Calculated properties

TiSiO4 (I-4m2) by AM05 (remark: without LO-TO splitting) => top optical phonon 803 cm-1